Computed values

compound, space group, case, theory, result
SnGe3O8, C2, -, hybrid DFT (HSE06), length of lattice vector a 7.288 Å; length of lattice vector b 7.283 Å; lattice constant c 7.502 Å
Sr2YCu3O6, -, "(101) film, about 11 Å thick (on the ordered crystal's own axes)", DFT-PBEsol, length of lattice vector a 3.763 Å; length of lattice vector b 12.03 Å; average nearest-neighbor distance ⟨d_NN⟩ 1.998 Å; distance between the outermost atomic planes 9.614 Å
HfS3, No. 11, "Bi_{Hf}, 1 in 8", r2SCAN+rVV10, length of lattice vector a 5.137 Å; length of lattice vector b 3.653 Å; lattice constant c 9.105 Å; average bond length at the dopant site (8 nearest neighbors) 2.866 Å; lattice volume change on a per-atom basis 3.609 %
Ti6GaN, -, "(11-20) film, about 12 Å thick (on the ordered crystal's own axes)", DFT-PBEsol, length of lattice vector a 5.007 Å; length of lattice vector b 6.404 Å; average nearest-neighbor distance ⟨d_NN⟩ 2.113 Å; distance between the outermost atomic planes 10.50 Å
ScGaAl2O6, P-3m1, "Cl substituting for O (next to 1 Al and 3 Ga), 4.17% Cl", DFT (r2SCAN), length of lattice vector a 3.168 Å; lattice constant c 11.97 Å; average bond length at the dopant site (4 nearest neighbors) 2.319 Å; lattice volume change on a per-atom basis 4.515 %
MgVGaO4, No. 74, "Ni_{V}, 1 in 4", DFT (r2SCAN), length of lattice vector a 5.865 Å; length of lattice vector b 5.869 Å; lattice constant c 8.293 Å; average bond length at the dopant site (6 nearest neighbors) 2.066 Å; lattice volume change on a per-atom basis -0.327 %
Au, -, "Ag_{Au}, 3.7% Ag", DFT (r2SCAN), length of lattice vector a 4.122 Å; average bond length at the dopant site (12 nearest neighbors) 2.907 Å; lattice volume change on a per-atom basis -0.135 %
HfZr2Pt4Sb4, Fmm2, "Cu substituting for Pt, 1 in 12", DFT (r2SCAN), length of lattice vector a 8.982 Å; length of lattice vector b 8.990 Å; lattice constant c 12.53 Å; average bond length at the dopant site (7 nearest neighbors) 2.692 Å; lattice volume change on a per-atom basis -0.563 %
ordered Cs0.5K0.5O, No. 15, "Ca_{K}, 1 in 8", DFT (r2SCAN), length of lattice vector a 7.228 Å; length of lattice vector b 7.650 Å; lattice constant c 6.958 Å; average bond length at the dopant site (4 nearest neighbors) 2.330 Å; lattice volume change on a per-atom basis 3.604 %
V2ZnN, No. 166, -, DFT (r2SCAN), length of lattice vector a 2.861 Å; lattice constant c 19.48 Å
PbCdSeTe, No. 1, -, rVV10, length of lattice vector a 4.477 Å; length of lattice vector b 9.910 Å; lattice constant c 10.18 Å
Nb2Sn3S6Se4, No. 1, "Ta_{Sn} (next to 4 S and 2 Se), 1 in 6", r2SCAN+D3(BJ), length of lattice vector a 3.629 Å; length of lattice vector b 5.938 Å; lattice constant c 16.52 Å; average bond length at the dopant site (6 nearest neighbors) 2.510 Å; lattice volume change on a per-atom basis -1.119 %